First-principles data

With mBEEF, we obtain for tetragonal ordered W0.625Mo0.375 [P-4m2] a formation energy of 0.12 eV atom⁻¹.
With DFT (PBEsol), we obtain for monoclinic ordered Si0.5Ge0.5 [P2_1] a highest zone-center phonon frequency of the computed cell of 472.2 cm^-1 and a ΔE_mix vs. P43212 Ge and P43212 Si of 24.64 meV atom⁻¹.
With PBE0, we obtain for Ca2CN2I2 [C2/m] a theoretical smallest direct gap of 5.826 eV.
With DFT (r2SCAN), we obtain for monoclinic In2Al2N3As [Cm] a mass per unit volume of 5.348 g/cm^3, an average nearest-neighbor distance of 2.043 angstrom, an a-axis length of 13.32 angstrom, a cell parameter along the b axis of 3.377 angstrom, a length of lattice vector c of 6.184 angstrom and a β (conventional cell) of 116.6 deg.
With DFT (r2SCAN), we obtain for Sr2AuO2Cl [R-3m] a mass per unit volume of 5.489 g/cm^3, an average nearest-neighbor distance of 2.330 angstrom, an a-axis length of 4.043 angstrom, a length of lattice vector c of 28.19 angstrom and an average Cl-site bond length (18 nearest neighbors) of 3.586 angstrom.
Calculations on CdSiF6 [R-3] (+2% biaxial strain in the (10-10) plane, other dimensions held) with SevenNet-0 (machine-learned potential) (remark: without LO-TO splitting) yield a highest phonon wavenumber at q = 0 (without LO–TO splitting) of 666 cm^-1.
With DFT-LDA, we obtain for hexagonal Mn2N [P6_3/mmc] (at 6 GPa) a lowest Γ-point phonon frequency excluding acoustic modes (imaginary reported as negative) of 177.7 cm^-1.
With hybrid DFT (HSE06), we obtain for rhombohedral Mg2Zn3S2Te3 [R3m] a cell volume per atom of 26.7 Å3/atom.